compound & space group & case & theory & remark & result \\
\hline
Ta4C3 & R3m & neutral C vacancy (site 3 of 3), 28-atom cell & PBEsol & - & density of states within about 0.4 eV of the Fermi level 0.329 states/eV per atom \\
Pt5Cu3Al2 & C2/m & - & r2SCAN+SOC & - & density of states within about 0.4 eV of the Fermi level 0.475 states/eV per atom \\
Ta$_3$HfC$_4$ & R$\bar{3}$m, #166 & (111) biaxial strain, ε$_∥$ = +3% & r2SCAN & - & density of states within about 0.4 eV of the Fermi level 0.314 states/eV per atom \\
ordered Sn$_{0.1}$Ge$_{0.7}$Si$_{0.2}$ & Cm, #8 & boron substitutional on germanium (site 4 of 7), site fraction 1/21 & PBE & - & density of states within about 0.4 eV of the Fermi level 0.101 states/eV per atom \\
NiSi & Pmmn, #59 & neutral nickel vacancy, 32-atom supercell & r2SCAN & - & density of states within about 0.4 eV of the Fermi level 0.282 states/eV per atom \\
Hf3Zr2C5 & R-3m & - & PBEsol & - & density of states within about 0.4 eV of the Fermi level 0.156 states/eV per atom \\
CuZrSiAs & P4/nmm, #129 & phosphorus substitutional on arsenic, site fraction 1/8 & PBEsol & - & density of states within about 0.4 eV of the Fermi level 0.191 states/eV per atom \\
AuPtLa$_2$ & Amm2, #38 & strontium substitutional on lanthanum (next to 3 Au and 4 Pt), Sr doping level: 25% & PBEsol & - & density of states within about 0.4 eV of the Fermi level 0.721 states/eV per atom \\
HgTi$_2$C$_2$ & P4mm, #99 & - & PBE & - & density of states within about 0.4 eV of the Fermi level 0.312 states/eV per atom \\
Zn$_8$Au$_5$Ag$_3$ & Pm$\bar{3}$m, #221 & - & PW91 & doubtful & density of states within about 0.4 eV of the Fermi level 0.234 states/eV per atom \\
NiPd & P$\bar{6}$m2, #187 & neutral nickel vacancy, 36-atom supercell & SCAN & - & density of states within about 0.4 eV of the Fermi level 0.800 states/eV per atom; spin polarisation near the Fermi level -60.23 %; net spin moment of the cell 21.69 μB; largest spin moment on one atom 1.172 μB \\
Hg$_2$Th & P6$_3$/mmc, #194 & (11$\bar{2}$0) surface, 7.2 Å thick film & r2SCAN & - & density of states within about 0.4 eV of the Fermi level 0.984 states/eV per atom \\
Mo$_3$TaSe$_8$ & - & neutral selenium vacancy (site 4 of 4) in a sheet, 36-atom supercell & r2SCAN & - & density of states within about 0.4 eV of the Fermi level 0.358 states/eV per atom \\
Co$_2$SrAs$_2$ & I4/mmm, #139 & platinum substitutional on cobalt, site fraction 1/10 & PBE & - & density of states within about 0.4 eV of the Fermi level 0.704 states/eV per atom; spin polarisation near the Fermi level 11.45 %; net spin moment of the cell 5.651 μB; largest spin moment on one atom 0.654 μB \\
LiIr3 & Imm2 & Pd substituting for Ir (next to 8 Ir and 4 Li), 16.7% Pd & TPSS & - & density of states within about 0.4 eV of the Fermi level 0.665 states/eV per atom \\
VWTa2Ge2Si6 & I4mm & - & PBE & - & density of states within about 0.4 eV of the Fermi level 0.290 states/eV per atom \\
AgPt3Au2 & C2 & Li substituting for Pt (site 2 of 3), 16.7% Li & optB86b-vdW & - & density of states within about 0.4 eV of the Fermi level 0.637 states/eV per atom \\
IrTi$_2$ZrHf$_4$Si$_8$ & Pm, #6 & - & r2SCAN+SOC & - & density of states within about 0.4 eV of the Fermi level 0.402 states/eV per atom \\
AlFe$_3$H & Pm$\bar{3}$m, #221 & cadmium substitutional on aluminum, Cd doping level: 25% & PBE & - & density of states within about 0.4 eV of the Fermi level 0.652 states/eV per atom; spin polarisation near the Fermi level -66.46 %; net spin moment of the cell 25.38 μB; largest spin moment on one atom 2.163 μB \\
Y2Sc2Si3 & P-6m2 & - & LDA & - & density of states within about 0.4 eV of the Fermi level 0.572 states/eV per atom \\
VTa$_2$C$_3$ & I4/mmm, #139 & niobium substitutional on tantalum, Nb doping level: 25% & TPSS & doubtful: the k-mesh, or the interpolation on it, may be too coarse & density of states within about 0.4 eV of the Fermi level 0.448 states/eV per atom \\
ZrTiCN & R3m, #160 & tin substitutional on titanium, Sn doping level: 25% & LAK & - & density of states within about 0.4 eV of the Fermi level 0.294 states/eV per atom \\
B2 Mo$_{0.5}$W$_{0.5}$ & Pm$\bar{3}$m, #221 & - & SCAN & - & density of states within about 0.4 eV of the Fermi level 0.475 states/eV per atom; Drude plasma energy (mean over directions) 7.524 eV; resistivity times mean free path, ρλ (mean over directions) 7.112 10⁻¹⁶ Ω m²; energy of mixing from Mo and W in the Im-3m structure -2.242 meV/atom \\
Ni$_2$PtCoSi$_4$ & Pm, #6 & - & LDA & - & density of states within about 0.4 eV of the Fermi level 0.296 states/eV per atom \\